Simulation summary

compound, space group, theory, result
HfPtSi, Pnma, DFT-HSE06, calculated band gap 0.00 eV
HfZrN2, P-6m2, WC, density of states within about 0.2 eV of the Fermi energy 0.261 states/eV per atom